First-principles data

Crystal, Method, Remark, Result
BaMg2As2(10-11) [P-3m1]/CuScS2(11-20) [P3m1] interface, r2SCAN+rVV10, -, W_sep 0.86 J/m²; shortest interatomic distance across the interface 2.38 Å; interface dipole Δ -1.19 eV
GaN(10-10) [P63mc]/V2O5(001) [P21/m] interface, r2SCAN+rVV10, -, W_sep 0.51 J/m²; shortest interatomic distance across the interface 1.95 Å; interface dipole Δ -1.56 eV
PtO2(110) [Pnnm]/CsH(100) [Fm-3m] interface, r2SCAN+rVV10, -, W_sep 0.87 J/m²; shortest interatomic distance across the interface 3.03 Å; interface dipole Δ 3.51 eV
bilayer ZrNBr, r2SCAN+rVV10, -, work of separation W_sep 0.259 J/m²; interlayer shear force constant per unit area 10.0 GPa/nm; interlayer gap between outermost atomic planes 3.237 Å
SnTe(111) [Fm-3m]/Sr3GaN3(0001) [P63/m] interface, r2SCAN+rVV10, -, W_sep 0.74 J/m²; shortest interatomic distance across the interface 2.21 Å; interface dipole Δ 1.59 eV
MnPt(110) [P4/mmm]/Nd2O2Te(102) [I4/mmm] interface, r2SCAN+rVV10, this method failed a lab check: work of separation, W_sep 1.35 J/m²
K(110) on VB(111) (CrB structure), r2SCAN+rVV10, -, "W_sep 1.19 J/m²; effective work of adhesion min(W_sep, 2γ_metal) 0.26 J/m²; angle of contact 0 deg; interfacial separation 2.44 Å"
Ba4As2O(101) [I4/mmm]/MgO(100) [Fm-3m] interface, r2SCAN+rVV10, -, W_sep 0.47 J/m²; shortest interatomic distance across the interface 2.08 Å; interface dipole Δ -0.82 eV
Al(111) [Fm-3m]/TiTc(111) [Pm-3m] interface, r2SCAN+rVV10, -, W_sep 4.67 J/m²; shortest interatomic distance across the interface 2.40 Å; contact potential difference -0.07 eV
WC(10-10) [P-6m2]/NiAl(110) [Pm-3m] interface, r2SCAN+rVV10, -, W_sep 3.85 J/m²; shortest interatomic distance across the interface 1.87 Å; contact potential difference 0.51 eV
NiGe(101) [Pnma]/TeO2(110) [P41212] interface, r2SCAN+rVV10, this method failed a lab check: work of separation, W_sep 1.30 J/m²
Ti9Se2(010) [Pbam]/LiNbO2(0001) [P63/mmc] interface, r2SCAN+rVV10, this method failed a lab check: work of separation, W_sep 0.71 J/m²